Task: estimate the r2SCAN+rVV10 result for Cs2AgGaCl6 (cesium silver gallium chloride) (Fm-3m).
Answer: maximum chlorine nuclear quadrupole resonance (NQR) frequency 16.0 MHz

Task: estimate the DFT-r2SCAN result for Li2AgZnF8 (lithium silver zinc fluoride) (Cmmm).
Answer: maximum zinc nuclear quadrupole resonance (NQR) frequency 3.68 MHz

Task: estimate the r2SCAN+U result for LaCo3Cr4O12 (lanthanum cobalt chromium oxide) (Im-3).
Answer: maximum oxygen nuclear quadrupole resonance (NQR) frequency 1.13 MHz

Task: estimate the DFT-r2SCAN result for Sr2TaNbO6 (Fm-3m).
Answer: maximum oxygen nuclear quadrupole resonance (NQR) frequency 0.031 MHz